Calculations on Ga2Ca5N4 (Cmce, #64) with DFT (PBEsol) (remark: the magnetic order is undecided) yield a total magnetic moment per atom of 0.06 μ_B/atom.
Calculations on TaW2B4 (Immm) with DFT (PBEsol) yield a total magnetic moment per atom of 0.00 μ_B/atom.
Calculations on ZrSc7B24O48 (P1, #1) with DFT (r2SCAN) (remark: the magnetic order is undecided) yield a total magnetic moment per atom of 0.01 μ_B/atom.
Calculations on LiBiS2 (I41/amd) with r2SCAN+rVV10 yield a total magnetic moment per atom of 0.00 μ_B/atom.
Calculations on Ca3SbN (Pm-3m, #221) with DFT (r2SCAN) yield a total magnetic moment per atom of 0.00 μ_B/atom.
With r2SCAN+rVV10, we obtain for CuI3 (P2/c, #13) a total magnetic moment per atom of 0.00 μ_B/atom.
Calculations on Ti15Cu8SiO40 (P1, #1) with DFT (r2SCAN) yield a total magnetic moment per atom of 0.00 μ_B/atom.
With DFT (r2SCAN), we obtain for ThSbTe (P4/nmm, #129) a total magnetic moment per atom of 0.00 μ_B/atom.